Simulation summary

At the r2SCAN level, cubic Hf3N4Sc (space group Pm-3m, #221) (remark: metallic, and in good metals electrons carry most of the heat) shows a Wiedemann–Franz electronic thermal conductivity at 300 K of 60 W/(m K), a K/G of 1.46, a P-wave velocity VP of 6.68 km s⁻¹, a sound velocity vT (shear mode) of 4.00 km s⁻¹, a mean sound velocity vm of 4.42 km s⁻¹, a TD of 583 K and a theoretical minimum κL of 1.6 W/(m K).

At the r2SCAN level, tetragonal CaLa2RuY (space group P4/mmm, #123) shows an absolute value of eQV_zz/h at the ruthenium nucleus of 26.1 MHz and a Ru NQR frequency ν_NQR (highest line) of 7.82 MHz.

According to r2SCAN, CaTaVIr2 (space group I-4m2) has a Ca 3d contribution to N(EF) in states per eV per Ca atom of 0.39, a Ta 5d contribution to N(EF) in states per eV per Ta atom of 0.61, a V 3d contribution to N(EF) in states per eV per V atom of 1.24 and an Ir 5d contribution to N(EF) in states per eV per Ir atom of 0.21.

According to r2SCAN, tetragonal CsN3 (space group I4/mcm, #140) has an electron effective mass in the ab plane of 0.81 m₀ and an electron m* (∥ c) of 3.2 m₀.

According to r2SCAN, tetragonal ErPt2Si2 (space group I4/mmm, #139) (remark: elastically unstable) has a calculated density of 12.1 g/cm³.

At the r2SCAN level, tetragonal FeMgP (space group P4/nmm, #129) shows a computed Eg of 0.0 eV.

According to r2SCAN, cubic Ga2Mg6N (space group Fm-3m, #225) has a R at λ = 450 nm of 59 %, a R at λ = 550 nm of 55 %, a R at λ = 633 nm of 48 % and a R at λ = 650 nm of 50 %.

At the r2SCAN level, hexagonal Al3Mg4 (space group P6/mmm, #191) shows an unscreened plasma frequency of 7.88 eV, an RMS Fermi velocity of 10.7 ×10⁵ m/s, a product of resistivity and mean free path of 8.78 ×10⁻¹⁶ Ω m², a minimum unscreened plasma frequency of 7.24 eV, a maximum plasma frequency of 8.19 eV and a ρλ along the most favorable axis of 8.30 ×10⁻¹⁶ Ω m².

According to r2SCAN, monoclinic Ir2Ni4Pt3 (space group C2/m, #12) has a shortest Ni–Pt distance of 2.54 Å and a shortest Ni–Ir distance of 2.59 Å.

At the r2SCAN+U level, trigonal NpO8P2Rb3 (space group P-3m1, #164) shows a P 3p electron count per atom (filled states) of 1.1, a normalized first moment of the occupied P 3p projected density of states about the VBM of -7.11 eV, an O 2p electron count per atom (filled states) of 5.0 and a normalized first moment of the occupied O 2p projected density of states about the VBM of -4.85 eV.

According to r2SCAN, tetragonal CuGa4Ir3 (space group I4/mmm, #139) has a shortest Ir–Ga distance of 2.55 Å and a shortest Cu–Ga distance of 2.64 Å.

According to r2SCAN, tetragonal Ir2ScSi2 (space group P4/nmm, #129) has a shortest Ir–Si distance of 2.31 Å and a shortest Sc–Ir distance of 3.06 Å.

At the r2SCAN+U level, monoclinic Ca2NiO6Ta (space group P2_1/m, #11) shows an avg. Bader charge (Ca) of 1.61 e, an avg. Bader charge (Ni) of 1.46 e, an avg. Bader charge (Ta) of 2.96 e and an avg. Bader charge (O) of -1.27 e.

At the r2SCAN level, YScZn6 (space group P4/mmm) shows a stiffness matrix element C11 of 141 GPa, a stiffness matrix element C12 of 44.0 GPa, a stiffness matrix element C13 of 65.0 GPa, a stiffness matrix element C33 of 123 GPa, a stiffness matrix element C44 of 46.1 GPa and a stiffness matrix element C66 of 26.5 GPa.

According to r2SCAN, rhombohedral Fe4GaRu8Si3 (space group R-3m, #166) has a Fe 3d contribution to N(EF) in states per eV per Fe atom of 0.36, a Ru 4d contribution to N(EF) in states per eV per Ru atom of 1.02, a Ga 4s contribution to N(EF) in states per eV per Ga atom of 0.019, a Ga 4p contribution to N(EF) in states per eV per Ga atom of 0.071 and a Si 3p contribution to N(EF) in states per eV per Si atom of 0.067.

According to r2SCAN, monoclinic B6Nd2Re3 (space group C2/c, #15) has a B0 of 225 GPa.

According to r2SCAN+rVV10, monoclinic AsLa4SnTe2 (space group P2/m, #10) has a La 5d contribution to N(EF) in states per eV per La atom of 0.45, a La 4f contribution to N(EF) in states per eV per La atom of 0.067, a Sn 5s contribution to N(EF) in states per eV per Sn atom of 0.001, a Sn 5p contribution to N(EF) in states per eV per Sn atom of 0.14, an As 4s contribution to N(EF) in states per eV per As atom of 0.001 and an As 4p contribution to N(EF) in states per eV per As atom of 0.048.

At the r2SCAN level, tetragonal O2Si (space group I-4, #82) shows a mean Bader basin volume V_Bader of Si of 2.7 Å^3 and a mean Bader basin volume V_Bader of O of 18.7 Å^3.

At the r2SCAN level, orthorhombic CrFeP2 (space group Pmc2_1, #26) shows a Cr 3d contribution to N(EF) in states per eV per Cr atom of 0.23, a Fe 3d contribution to N(EF) in states per eV per Fe atom of 0.23 and a P 3p contribution to N(EF) in states per eV per P atom of 0.037.

At the HSE06 level, orthorhombic GeKNO (space group Pca2_1, #29) shows a computed Eg of 4.5 eV.

At the r2SCAN level, orthorhombic CuSi (space group Pnma, #62) shows an unscreened plasma frequency of 3.05 eV, an RMS Fermi velocity of 6.10 ×10⁵ m/s, a product of resistivity and mean free path of 36.0 ×10⁻¹⁶ Ω m², a minimum unscreened plasma frequency of 2.16 eV, a maximum plasma frequency of 4.11 eV and a ρλ along the most favorable axis of 21.5 ×10⁻¹⁶ Ω m².

At the r2SCAN level, triclinic CuO8RbS2 (space group P-1, #2) shows a computed Eg of 1.1 eV.

At the r2SCAN level, orthorhombic AlBa6Zn2 (space group Immm, #71) shows an unscreened plasma frequency of 1.42 eV, an RMS Fermi velocity of 2.02 ×10⁵ m/s, a product of resistivity and mean free path of 55.9 ×10⁻¹⁶ Ω m², a minimum unscreened plasma frequency of 1.22 eV, a maximum plasma frequency of 1.53 eV and a ρλ along the most favorable axis of 50.7 ×10⁻¹⁶ Ω m².

At the r2SCAN+rVV10 level, rhombohedral AsLa8S3Se4 (space group R-3m, #166) shows a computed Eg of 0.0 eV.